Simulation summary

- zinc-blende GeSi, germanium-site selenium: hybrid DFT (HSE06) (remark: a further charge may be stable) most positive stable charge 2 e, minimum stable charge state 0.00 e
- free-standing α-Al$_{2}$O$_{3}$(01$\bar{1}$2) slab (corundum, R$\bar{3}$c) with 7 cation layers, indexed on a 4.8 × 4.8 × 13.0 Å cell, bare: LDA on r²SCAN+rVV10 geometries (remark: not checked against measurements) E$_{surf}$ (mean of both faces) 2.46 J/m², energy relative to the bulk α (corundum, R-3c) phase 533.8 meV per cation, vacuum-level difference ΔE$_{vac}$ between the two sides (absolute value) 1.77 eV
- pair of neutral P and Ag atoms in vacuum, lowest electronic state found, relative to the separate atoms: scalar-relativistic CCSD(T) (remark: not checked against measurements) interaction potential at an internuclear distance of 2 Å -0.812 eV, interaction potential at an internuclear distance of 2.2 Å -1.441 eV
- gaseous HfCl3(OSiH3), name: trichloro(siloxo)hafnium: binary-encounter-Bethe (BEB) theory on Hartree-Fock orbitals with an ωB97M-V threshold (remark: not checked against measurements; Hartree-Fock's electronic state may differ from DFT's) total electron ionization cross section at 12 eV 0.0407 Å², total electron ionization cross section at 15 eV 1.44 Å², total electron ionization cross section at 20 eV 5.72 Å², total electron ionization cross section at 30 eV 11.5 Å², total electron ionization cross section at 50 eV 16.2 Å², total electron ionization cross section at 70 eV 17.2 Å²
- the aqueous equilibrium [Ge(OH)6]²⁻ + C2H5NO2 ⇌ [Ge(C2H4NO2)(OH)5]²⁻ + H2O, ligand, in any protonation state: glycinate: r²SCAN-D4/SMD//B3LYP-D4 with no outer waters (remark: not checked against measurements, and ωB97M-V/SMD's mean absolute error on binding constants is 8.1 log units) decadic logarithm of K$_{eq}$ at 25 °C 4.6
- AlH$_{3}$Cl on the (111) surface of iridium: RPBE//rev-vdW-DF2 (remark: the same calculation in rev-vdW-DF2 missed its lab check; a bond is so stretched that an adsorbate may be little more than its pieces) formation energy, ΔE$_{form}$, using solid Al, HCl gas and H$_{2}$ gas as references -4.07 eV
- the reaction Rh(cod)(Cp)* → Rh(cyclo[CH2CH2CHCHCH2CHCHCH])(Cp)* + H* on Rh(211), cod: 1,5-cyclooctadiene: harmonic transition-state theory on r²SCAN+rVV10//rev-vdW-DF2 (remark: the same calculation in rev-vdW-DF2 missed its lab check on barriers; the slab's lower magnetic state isn't used) 200 °C forward rate constant, log10(k/s⁻¹) 9.6, 300 °C forward rate constant, log10(k/s⁻¹) 10.2, 400 °C forward rate constant, log10(k/s⁻¹) 10.6, log10 k$_{b}$ (s⁻¹ per site, unit coverages) at 300 °C -2.4, reactive sticking coefficient at 300 °C (log10) 0.0
- free-standing rutile (P42/mnm) TiO$_{2}$(101) slab with 7 cation layers, bare: r²SCAN+rVV10 (remark: not checked against measurements) average surface M–O_2c bond length 1.84 angstrom, mean net Bader charge of surface O coordinated to 2 metal atoms -1.10 e, average surface M–O_3c bond length 2.01 angstrom, mean net Bader charge of surface O coordinated to 3 metal atoms -1.22 e
- rutile-structured TiO$_{2}$, (110) film strained 25% of the way to the lattice of RhO2, space group Cmmm, the ideal rutile cell's axes a ≤ b: DFT-LDA (remark: the same calculation in r2SCAN+rVV10 missed its lab check; r2SCAN+rVV10 missed a lab check of how strain shifts anatase's soft mode; undoped rutile TiO2 comes out much too soft) frequency of the soft mode polarized along a 111 cm^-1, soft TO mode frequency for E ∥ b 111 cm^-1, frequency of the soft mode polarized along c 77 cm^-1, soft-mode fraction of the ionic dielectric tensor component ε$_{ion}$,aa 0.57, Δε$_{soft}$/ε$_{ion}$ along b 0.57, Δε$_{soft}$/ε$_{ion}$ along c 0.24
- α-AlF$_{3}$(01$\bar{1}$2) (CN = 5 site), reaction Al(Me2amd)3* → Al vacancy + Al(Me2amd)3(g) (Me2amd = N,N'-dimethylacetamidinate) at a top Al atom (originally bonded to 5 F), 1.92 nm² cell: ωB97M-V//r²SCAN+rVV10 (remark: not checked against measurements; a state may be metastable) desorption energy of the volatile etch product 4.81 eV
- a 3-atom Co cluster on bare GaN(10-10), lowest form found, unreacted with the surface: rev-vdW-DF2 (remark: the same calculation in r2SCAN+rVV10 missed its lab check; a much lower form may have been missed) −E$_{form}$ per atom of the adsorbed cluster, relative to isolated adatoms (positive = stable) 1.05 eV, E_(N−1) + E$_{1}$ − E$_{N}$ (adsorbed clusters and isolated adatom) 1.28 eV, formation energy per atom with respect to bulk metal 1.56 eV, E$_{b}$ = (E$_{slab}$ + n E$_{atom}$ − E$_{cluster}$/slab)/n 3.61 eV
- Ru(0001) (clean surface), reaction Ta(NMe2)5 → C10H29N5Ta* + H* (by C-H scission; Ta(NMe2)5 = pentakis(dimethylamido)tantalum) at a full inhibitor layer of acetic acid (bound by AcOH → C2H3O2* + ½ H2; 7.6 per nm²), less one molecule per cell,, 1.57 nm² cell: optB88-vdW//r²SCAN+rVV10 (remark: not checked against measurements; a product has no bond to the surface, and might desorb) ΔE$_{rxn}$ (separated reactants → adsorbed products) 0.08 eV
- amorphous oxide with a metal composition of In:Ga:Zn = 2:1:2, O atom (bonded to 1 In, 1 Ga and 2 Zn; to 1 In and 2 Zn without the defect; 2.62 Å from the defect) at an O vacancy holding two H (charge 0; as two H on metals; the missing O was bonded to 2 In and 2 Zn; nearest metals In at 2.2 Å, In at 2.2 Å, Zn at 2.6 Å, Zn at 3.1 Å and In at 3.7 Å): HSE06 on r²SCAN geometries (remark: such values missed their lab check; a learned potential made the glass; the sign means little, as η is near 1) ¹⁷O QCC (C_Q) 1.44 MHz
- amorphous ternary oxide containing indium and zinc in a mole ratio of 2 to 1, O atom (bonded to 3 In and 1 Zn; to 2 In and 1 Zn without the defect; 3.42 Å from the defect) at interstitial H (charge -1; as a hydroxyl; nearest metals In at 2.5 Å, In at 2.8 Å, In at 2.8 Å, In at 3.1 Å and In at 3.4 Å): DFT (r2SCAN) (remark: such values missed their lab check; a learned potential made the glass; metals trap two of the electrons, and in HSE06 such forms are almost never as stable as charge +1; includes a lasting rearrangement of the glass) ¹⁷O QCC (C_Q) 2.73 MHz, asymmetry η$_{Q}$ of the quadrupole coupling tensor 0.72
- TiSi2 (Fddd), Ru on Si's site: RPBE on r²SCAN geometries (remark: not checked against measurements) defect formation energy of dissolved Ru, chemical potentials fixed by bulk Ru and bulk Si 1.22 eV
- NiSi (Pnma), S on Ni's site: RPBE (remark: not checked against measurements) E$_{f}$ − E$_{f}$,min for S sites, Ni-rich limit bounded by zero native defect formation energy 3.23 eV, E$_{f}$ − E$_{f}$,min for S sites, Si-rich limit bounded by zero native defect formation energy 0.00 eV, formation energy above that of the most favorable S site, for chemical potentials at the middle of their allowed range 1.36 eV
- MoCl3 adsorbed on Mo/Si-terminated tetragonal MoSi2(110): r²SCAN+rVV10//rev-vdW-DF2 (remark: the same calculation in rev-vdW-DF2 missed its lab check on binding energies) G$_{ads}$ (harmonic), 10 Pa, 200 °C -3.37 eV, G$_{ads}$ (harmonic), 10 Pa, 300 °C -3.09 eV, G$_{ads}$ (harmonic), 10 Pa, 400 °C -2.81 eV
- SiO$_{2}$ on (001)-oriented Ge, Ge atom (bonded to 4 Ge at 2.44 to 2.47 Å; 8.0 Å into the Ge from the interface) in a stack: HSE06 ΔSCF (remark: atoms' shifts narrowly missed their lab check; one small model of the interface) Ge 2p core-electron binding energy shift (ΔCEBE), with the average inside the germanium set to zero 0.00 eV
- bare W(110), MoF6 adsorbed on a full inhibitor layer of acetic acid (bound by AcOH → C2H3O2* + ½ H2; 7.4 per nm²), less one molecule per cell,, 1.48 nm² cell: r²SCAN+rVV10 (remark: the adsorbed precursor is ionized, so this holds only at about one per cell) minimum F(molecule)–H(inhibitor) distance 2.20 angstrom, vertical distance of the precursor's Mo above the undisturbed layer's highest heavy atom 2.4 angstrom, net Bader charge of the adsorbed molecule -0.93 e
- hydroxylated α-cristobalite SiO$_{2}$(101) (single silanols, 4.9 OH/nm²), O atom (in C3H7AlO; bonded to C and Al; accepting an H bond from O) of the adsorbed product of the step O-AlMe(OiPr)* + H → O-Al(OiPr)* + CH4 (earlier: AlMe2(OiPr) monomer binds at O-H and loses Me as CH4), coverage 0.61 per nm²: r²SCAN ΔSCF on r²SCAN+rVV10 geometries (remark: not checked against measurements; the product may have lower forms) ΔE$_{B}$(O 1s) relative to gas-phase Al(CH3)2(OiPr) (O bonded to C and Al) -0.04 eV, initial-state part of the O 1s shift (relative to O bonded to C and Al in gaseous AlMe2(OiPr)) 0.76 eV, final-state (screening) part of the O 1s shift (relative to O bonded to C and Al in gaseous AlMe2(OiPr)) -0.80 eV
- gaseous HO2⁺, triplet, cation of: hydroperoxyl radical: PBE0-D3(BJ)//ωB97X-D3(BJ) (remark: the singlet is spin-contaminated, so the true gap may differ much) ΔE$_{elec}$(singlet − triplet) 0.26 eV
- regular As-As bond near the Al$_{2}$O$_{3}$/As-terminated In$_{0.5}$Ga$_{0.5}$As(001) interface, 1.2 Å into the In0.5Ga0.5As from interface 2, the lower As-terminated (001) face of In0.5Ga0.5As against Al2O3, at a site bonded to 1 Al + 1 As + 1 Ga + 1 In: hybrid DFT (HSE06) (remark: one site in one model; shallow levels aren't counted; a lower state of another sort isn't counted) equilibrium defect charge state across the full band gap of In$_{0.5}$Ga$_{0.5}$As 0.00 e
- GaP, vacancy on P's site, charge +3, no free-carrier scattering, 1e20 defects/cm³: PBEsol (partly with r²SCAN force constants) + T-matrix and Boltzmann transport (remark: the same calculation in r2SCAN missed its lab check on dopants that give free carriers; the defect's scattering is probably a little low; a lower structure may have been missed; this charge state may not be the stable one) mean defect-induced phonon scattering rate at 0.5 THz 0.14 ns⁻¹, mean defect-induced phonon scattering rate at 1 THz 2.8 ns⁻¹, mean defect-induced phonon scattering rate at 1.5 THz 20 ns⁻¹, mean defect-induced phonon scattering rate at 2 THz 88 ns⁻¹, mean defect-induced phonon scattering rate at 3 THz 110 ns⁻¹
- carbon at the Mo(110)//bcc Ta(110) coincidence interphase boundary, one solute atom per 0.63 nm², matched at 9:8 surface cells, rotated by 19.5°, Ta strained by 1.1% and 1.1%: DFT (r2SCAN) (remark: not checked against measurements; an idealized interface, with no sites tried inside the Ta; an atom of the conductor has entered the other material) segregation energy from interstitial solution in bulk molybdenum to the energetically most favourable site (negative if bound) -1.41 eV